## AlNaSiO4 [I-4, No. 82], ordering with I-4 symmetry, 33% of pairs unlike
r2SCANh results
computed band gap E_g: 5.1 eV

## InBi2S4I [C2/m, No. 12], -3% biaxial strain parallel to (001)
r2SCAN results
largest I–ligand distance in the first coordination shell: 4.090 Å
(001) out-of-plane strain: 2.860 %

## Sc4ZrHg [P4/mmm]
r2SCAN+SOC results
computed band gap E_g: 0.0 eV

## Al4Co2TaTi [Pmm2, No. 25], -0.75% biaxial strain parallel to (010)
PBEsol results
atomic volume: 14 A^3/atom

## Co2W [C2/m, No. 12]
r2SCAN results
polycrystalline Poisson's ratio ν (Hill average): 0.307
longitudinal sound speed in the polycrystalline material: 5.846 km s⁻¹
aggregate shear-wave velocity V_S: 3.085 km s⁻¹
Debye temperature Θ_D from the average sound velocity: 450.1 K

## YAu4In [Cmmm]
rMS-RPBEl results
DOS near E_F (about ±0.2 eV): 0.462 states/eV per atom

## InGa4P2As3 [Imm2]
HSE06 results
computed smallest direct gap: 1.368 eV

## MnScAsO [P4/nmm, No. 129], up-up-down-down spin configuration
SCAN+rVV10 results
largest local spin magnetic moment μ_spin: 2.937 Bohr magnetons

## ZnRuY2C [P4/mmm, No. 123], -1% biaxial strain parallel to (100)
r2SCAN results
c lattice constant: 3.831 Å
D_calc: 6.339 g/cm³
mean distance to the closest neighbouring atom: 2.376 Å
min. C–1NN distance: 1.916 Å
largest C–ligand distance in the first coordination shell: 1.916 Å
(100) out-of-plane strain: 0.340 %

## Ni4TiZrHfAs3P [Pm, No. 6], (001) biaxial strain, ε_∥ = +2%, ε_⊥ = 0
r2SCAN results
remark: doubtful: the average over energy may be far from the value at the Fermi level itself, and can even change the other way
DOS near E_F (about ±0.4 eV): 0.385 states/eV per atom

## Ga4NP2As [Cm], +1.5% uniaxial strain along [001]
PBEsol results
atomic volume: 18 A^3/atom

## CuBSi4N4 [P-43m]
r2SCAN results
computed smallest direct gap: 0.745 eV

## MnLaGe [P4/nmm, No. 129], +1% axial strain in the [001] direction
PBEsol results
atomic volume: 20 A^3/atom

## Y2ZrCu6 [P6/mmm]
HSE06 results
DOS near E_F (about ±0.2 eV): 0.585 states/eV per atom

## AgZnGa2 [Cmcm]
PBEsol results
DOS near E_F (about ±0.2 eV): 0.274 states/eV per atom

## VHfTi2N4 [R3m, No. 160]
PBEsol results
enthalpy of formation: -1.7 eV per atom

## Pd3S [Cmcm, No. 63], +2% biaxial strain parallel to (010)
HSE06 results
DOS near E_F (about ±0.2 eV): 0.211 states/eV per atom

## Ga3InLa4O12 [P-1, No. 2]
LDA results
electron effective mass m*: 0.51 m_0

## C6H22N2O6P2 [P21/c, No. 14]
PBE0 results
computed smallest direct gap: 9.029 eV

## HgSn2Pb2S5 [Cm, No. 8]
HSE06 results
electron effective mass m*: 0.32 m_0

## FeCo7 [Pmmm]
PET-OMat-S (machine-learned potential) results
VRH shear modulus G: 86.61 GPa
Young's modulus (Voigt–Reuss–Hill average): 222.6 GPa
relative total energy (Fm-3m phase taken as zero): 5.26 meV atom⁻¹
polycrystalline Poisson's ratio ν (Hill average): 0.285
longitudinal sound speed in the polycrystalline material: 5.704 km s⁻¹
aggregate shear-wave velocity V_S: 3.127 km s⁻¹

## Sn3Te4 [C2/m, No. 12]
r2SCAN results
remark: doubtful
DOS near E_F (about ±0.2 eV): 0.481 states/eV per atom

## Cr2VRu2N5 [R3m, No. 160]
MACE-MPA-0 (machine-learned potential) results
wavenumber of the lowest-lying optical phonon at the Brillouin zone centre (negative if imaginary): -102.6 cm-1

## PtFeO3 [Cmmm, No. 65]
r2SCAN results
R(589 nm): 29.11 %
n(589 nm): 3.035
optical constant k at λ = 589 nm: 0.918
n(193 nm): 1.790
optical constant k at λ = 193 nm: 1.516